Computed values

When H_i in aluminium arsenide (AlAs) (total spin moment of 0 μB in the +1 charge state and 1 μB in the 0 charge state) is calculated with DD-r2SCAN (remark: one charge is never the lowest (negative U); one vibration describes it poorly; such values missed their lab check), the Huang Rhys factor (charge +1, from the geometry of charge 0) is 59, the effective phonon energy (charge +1, along the +1/0 configuration coordinate) is 30 meV, the Huang Rhys factor (charge 0, from the geometry of charge +1) is 15 and the effective phonon energy (charge 0, along the +1/0 configuration coordinate) is 32 meV.